At the r2SCAN+rVV10 level, EuSrBr<sub>2</sub>F<sub>2</sub> [P4mm, #99] shows a minimum Sr–F interatomic distance of 2.49 angstrom, a minimum Eu–F interatomic distance of 2.51 angstrom, a minimum Eu–Br interatomic distance of 3.18 angstrom and a minimum Sr–Br interatomic distance of 3.20 angstrom.
At the r2SCAN+rVV10 level, C<sub>22</sub>H<sub>16</sub>CoN<sub>14</sub>S<sub>2</sub> [P-1, #2] shows a bulk-to-shear modulus ratio of 2.41, a speed of longitudinal sound waves of 4.13 km/s, a transverse acoustic velocity of 2.13 km/s, an average sound velocity of 2.39 km/s, a characteristic Debye temperature Θ of 326 K and a glass limit of κ<sub>lat</sub> of 0.98 W m-1 K-1.